Task: estimate the r²SCAN result for the recoil ejection of SiO2 from the surface of Si₀.₅Ge₀.₅(100)-(2 × 1) with singly H-capped dimer atoms and 3.3 × 10¹⁴ cm⁻² of added O (kick along the outward normal to the group SiO2 as a whole with ligands that it shared with its neighbours, which has 1 Si-Ge, 1 Si-O and 2 O-Si bonds to the surface and whose Si lies 2.69 Å below the highest atom, 1.22 nm² cell at 0 K).
Answer: interatomic distance in the Si–Ge bond to the surface before momentum transfer 2.31 angstrom, interatomic distance in the Si–O bond to the surface before momentum transfer 1.63 angstrom, mean length of its O–Si bonds with the surface prior to the kick 1.65 angstrom, ⟨d(Si-O)⟩ within the group before the kick 1.63 angstrom, summed Bader atomic charges of the moiety before the momentum kick -0.68 e and mean Bader charge ⟨q_O⟩ of its bonding partners before the recoil -1.65 e